Simulation summary

At the PBE0-D3(BJ) level, the gas-phase reaction Co(CO)2(NO)(CNMe) → Co(CO)2(NO) + CNMe (CNMe: methyl isocyanide) (remark: this method missed its lab check; the functionals disagree widely) shows a bond strength as the dissociation enthalpy at T = 298 K of 156.9 kJ mol⁻¹ and a reaction entropy ΔS<sub>r</sub> (298 K, 1 bar) of 151 J/(mol K). According to PBE0-D3(BJ), the gas-phase reaction Ba(acac)2 → Ba(acac) + acac (acac: acetylacetonato) (remark: not checked against measurements) has a bond strength as the dissociation enthalpy at T = 298 K of 462.6 kJ mol⁻¹ and a reaction entropy ΔS<sub>r</sub> (298 K, 1 bar) of 190 J/(mol K). According to PBE0-D3(BJ), the gas-phase reaction Hf(SiH3)Cl3 → HfCl3 + SiH3 (remark: not checked against measurements) has a bond strength as the dissociation enthalpy at T = 298 K of 251.3 kJ mol⁻¹ and a reaction entropy ΔS<sub>r</sub> (298 K, 1 bar) of 154 J/(mol K). According to r2SCAN-D4//PBE0-D3(BJ), the gas-phase reaction La(OtBu)3 → La(OtBu)2 + OtBu (remark: not checked against measurements) has a bond strength as the dissociation enthalpy at T = 298 K of 432.1 kJ mol⁻¹. At the CCSD(T)//PBE0-D3(BJ) level, the gas-phase reaction WO(OH)4 → WO(OH)3 + OH (remark: not checked against measurements) shows a bond strength as the dissociation enthalpy at T = 298 K of 393.4 kJ mol⁻¹. At the PBE0-D3(BJ) level, the gas-phase reaction NbCl5(NCMe) → NbCl5 + MeCN (NCMe: acetonitrile) (remark: not checked against measurements) shows a bond strength as the dissociation enthalpy at T = 298 K of 68.7 kJ mol⁻¹ and a reaction entropy ΔS<sub>r</sub> (298 K, 1 bar) of 130 J/(mol K). At the ωB97M-V//PBE0-D3(BJ) level, the gas-phase reaction IrCl(cod) → Ir(cod) + Cl (cod: 1,5-cyclooctadiene) (remark: not checked against measurements) shows a bond strength as the dissociation enthalpy at T = 298 K of 451.6 kJ mol⁻¹, a Gibbs free energy change of the reaction at 298 K and 1 bar of 412 kJ mol⁻¹, a Gibbs free energy change of the reaction at 500 K and 1 bar of 383 kJ mol⁻¹ and a Gibbs free energy change of the reaction at 700 K and 1 bar of 354 kJ mol⁻¹. At the PBE0-D3(BJ) level, the gas-phase reaction TeH(NHtBu) → TeH + NHtBu (remark: not checked against measurements; spin-orbit coupling is treated only roughly) shows a bond strength as the dissociation enthalpy at T = 298 K of 188.7 kJ mol⁻¹ and a reaction entropy ΔS<sub>r</sub> (298 K, 1 bar) of 159 J/(mol K). At the r2SCAN-D4//PBE0-D3(BJ) level, the gas-phase reaction Ag(iPrCp) → Ag + iPrCp (remark: not checked against measurements) shows a bond strength as the dissociation enthalpy at T = 298 K of 137.9 kJ mol⁻¹. According to ωB97M(2)//PBE0-D3(BJ), the gas-phase reaction Cr(C6H6)(CO)3 → Cr(C6H6)(CO)2 + CO (remark: this method missed its lab check; a ground state's spin is unsure) has a bond strength as the dissociation enthalpy at T = 298 K of 257.4 kJ mol⁻¹. According to ωB97M-V//PBE0-D3(BJ), the gas-phase reaction Hf(iBu)(OMe)3 → Hf(OMe)3 + iBu (remark: not checked against measurements) has a bond strength as the dissociation enthalpy at T = 298 K of 310.3 kJ mol⁻¹, a Gibbs free energy change of the reaction at 298 K and 1 bar of 243 kJ mol⁻¹, a Gibbs free energy change of the reaction at 500 K and 1 bar of 194 kJ mol⁻¹ and a Gibbs free energy change of the reaction at 700 K and 1 bar of 146 kJ mol⁻¹. According to CCSD(T)//PBE0-D3(BJ), the gas-phase reaction GaHF2 → GaHF + F (remark: not checked against measurements) has a bond strength as the dissociation enthalpy at T = 298 K of 536.4 kJ mol⁻¹. According to PBE0-D3(BJ), the gas-phase reaction Si(NMe2)3(dmae) → Si(NMe2)3 + dmae (dmae: 2-dimethylaminoethoxo) (remark: not checked against measurements) has a bond strength as the dissociation enthalpy at T = 298 K of 463.9 kJ mol⁻¹ and a reaction entropy ΔS<sub>r</sub> (298 K, 1 bar) of 228 J/(mol K). According to ωB97M(2)//PBE0-D3(BJ), the gas-phase reaction MnCp(CO)2(PMe3) → MnCp(CO)(PMe3) + CO (remark: this method missed its lab check; far from the other functionals) has a bond strength as the dissociation enthalpy at T = 298 K of 321.8 kJ mol⁻¹. At the ωB97M-V//PBE0-D3(BJ) level, the gas-phase reaction AgCl(PMe3) → AgCl + PMe3 (remark: not checked against measurements) shows a bond strength as the dissociation enthalpy at T = 298 K of 168.8 kJ mol⁻¹, a Gibbs free energy change of the reaction at 298 K and 1 bar of 124 kJ mol⁻¹, a Gibbs free energy change of the reaction at 500 K and 1 bar of 92 kJ mol⁻¹ and a Gibbs free energy change of the reaction at 700 K and 1 bar of 61 kJ mol⁻¹. At the ωB97M-V//PBE0-D3(BJ) level, the gas-phase reaction ZrMe(NMe2)3 → ZrMe(NMe2)2 + NMe2 (remark: not checked against measurements) shows a bond strength as the dissociation enthalpy at T = 298 K of 380.0 kJ mol⁻¹, a Gibbs free energy change of the reaction at 298 K and 1 bar of 320 kJ mol⁻¹, a Gibbs free energy change of the reaction at 500 K and 1 bar of 279 kJ mol⁻¹ and a Gibbs free energy change of the reaction at 700 K and 1 bar of 238 kJ mol⁻¹. According to CCSD(T)//PBE0-D3(BJ), the gas-phase reaction Cu(hfac)(C2H4) → Cu(hfac) + C2H4 (hfac: hexafluoroacetylacetonato) has a bond strength as the dissociation enthalpy at T = 298 K of 168.7 kJ mol⁻¹. At the CCSD(T)//PBE0-D3(BJ) level, the gas-phase reaction WF4Cl2 → WF3Cl2 + F shows a bond strength as the dissociation enthalpy at T = 298 K of 421.9 kJ mol⁻¹. According to ωB97M(2)//PBE0-D3(BJ), the gas-phase reaction TaF3Cl2 → TaF2Cl2 + F has a bond strength as the dissociation enthalpy at T = 298 K of 551.1 kJ mol⁻¹. According to PBE0-D3(BJ), the gas-phase reaction Hf(NMe2)3(NEt2) → Hf(NMe2)2(NEt2) + NMe2 (remark: not checked against measurements) has a bond strength as the dissociation enthalpy at T = 298 K of 377.7 kJ mol⁻¹ and a reaction entropy ΔS<sub>r</sub> (298 K, 1 bar) of 197 J/(mol K). At the ωB97M(2)//PBE0-D3(BJ) level, the gas-phase reaction CoCp(cod) → CoCp + cod (cod: 1,5-cyclooctadiene) (remark: not checked against measurements; far from the other functionals) shows a bond strength as the dissociation enthalpy at T = 298 K of 438.5 kJ mol⁻¹. At the PBE0-D3(BJ) level, the gas-phase reaction RhI2 → RhI + I (remark: not checked against measurements; a ground state's spin is unsure; spin-orbit coupling is treated only roughly) shows a bond strength as the dissociation enthalpy at T = 298 K of 198.4 kJ mol⁻¹ and a reaction entropy ΔS<sub>r</sub> (298 K, 1 bar) of 120 J/(mol K). According to PBE0-D3(BJ), the gas-phase reaction WOF4(CO) → WOF4 + CO (remark: this method missed its lab check) has a bond strength as the dissociation enthalpy at T = 298 K of 30.2 kJ mol⁻¹ and a reaction entropy ΔS<sub>r</sub> (298 K, 1 bar) of 135 J/(mol K). According to PBE0-D3(BJ), the gas-phase reaction Ni(MeCp)(allyl) → Ni(allyl) + MeCp (remark: not checked against measurements) has a bond strength as the dissociation enthalpy at T = 298 K of 356.6 kJ mol⁻¹ and a reaction entropy ΔS<sub>r</sub> (298 K, 1 bar) of 203 J/(mol K). At the ωB97M-V//PBE0-D3(BJ) level, the gas-phase reaction InCl3(py) → InCl3 + pyridine (py: pyridine) (remark: this method missed its lab check) shows a bond strength as the dissociation enthalpy at T = 298 K of 135.9 kJ mol⁻¹, a Gibbs free energy change of the reaction at 298 K and 1 bar of 91 kJ mol⁻¹, a Gibbs free energy change of the reaction at 500 K and 1 bar of 57 kJ mol⁻¹ and a Gibbs free energy change of the reaction at 700 K and 1 bar of 25 kJ mol⁻¹. At the ωB97M-V//PBE0-D3(BJ) level, the gas-phase reaction Zr(SiH3)(NMe2)3 → Zr(NMe2)3 + SiH3 (remark: not checked against measurements) shows a bond strength as the dissociation enthalpy at T = 298 K of 285.4 kJ mol⁻¹, a Gibbs free energy change of the reaction at 298 K and 1 bar of 237 kJ mol⁻¹, a Gibbs free energy change of the reaction at 500 K and 1 bar of 203 kJ mol⁻¹ and a Gibbs free energy change of the reaction at 700 K and 1 bar of 170 kJ mol⁻¹. At the PBE0-D3(BJ) level, the gas-phase reaction In(NEt2) → In + NEt2 (remark: not checked against measurements; spin-orbit coupling is treated only roughly) shows a bond strength as the dissociation enthalpy at T = 298 K of 233.0 kJ mol⁻¹ and a reaction entropy ΔS<sub>r</sub> (298 K, 1 bar) of 134 J/(mol K). According to ωB97M(2)//PBE0-D3(BJ), the gas-phase reaction SiCpCl3 → SiCpCl2 + Cl has a bond strength as the dissociation enthalpy at T = 298 K of 467.1 kJ mol⁻¹. At the ωB97M(2)//PBE0-D3(BJ) level, the gas-phase reaction GeMe3(OiPr) → GeMe3 + OiPr (remark: not checked against measurements) shows a bond strength as the dissociation enthalpy at T = 298 K of 404.8 kJ mol⁻¹. According to ωB97M-V//PBE0-D3(BJ), the gas-phase reaction WOF4(OMe2) → WOF4 + Me2O (remark: this method missed its lab check) has a bond strength as the dissociation enthalpy at T = 298 K of 88.7 kJ mol⁻¹, a Gibbs free energy change of the reaction at 298 K and 1 bar of 43 kJ mol⁻¹, a Gibbs free energy change of the reaction at 500 K and 1 bar of 12 kJ mol⁻¹ and a Gibbs free energy change of the reaction at 700 K and 1 bar of -19 kJ mol⁻¹. At the PBE0-D3(BJ) level, the gas-phase reaction Hf(NiPr2)4 → Hf(NiPr2)3 + NiPr2 (remark: not checked against measurements; the functionals disagree widely) shows a bond strength as the dissociation enthalpy at T = 298 K of 342.4 kJ mol⁻¹ and a reaction entropy ΔS<sub>r</sub> (298 K, 1 bar) of 244 J/(mol K). At the ωB97M(2)//PBE0-D3(BJ) level, the gas-phase reaction SiF3(NEt2) → SiF2(NEt2) + F shows a bond strength as the dissociation enthalpy at T = 298 K of 675.3 kJ mol⁻¹.